Formula; Symmetry; System; Functional; Result
VCo2Si3; R3m; -; v2-sregTM; electronic DOS in a window of about ±0.4 eV centered on the Fermi energy 0.487 states/eV per atom
La4BiAs2; P21/m; Pb substituting for As, 1 in 8; SevenNet-0 (machine-learned potential); substitution energy 2.3 eV